compound, system, theory, remark, shortest bond length Ni-Al [Å], longest bond length Ni-Al [Å], shortest bond length Ni-Ni [Å], longest bond length Ni-Ni [Å], bond length Ni-Si (to the adsorbate) [Å], bond length Ni-I (to the adsorbate) [Å]
bare NiAl(110) surface, "surface Ni atom (bonded to 6 Al and 4 Ni, and to Si and I of the adsorbate; level with the adsorbate-free surface's top heavy atom; one of 2 alike) beside intact adsorbed SiH2I2, coverage 1.08 × 10¹⁴ cm⁻²", r2SCAN+rVV10, "partly dissociated, with a bond stretched by over 18%", 2.48, 2.60, 2.67, 2.95, 2.29, 2.73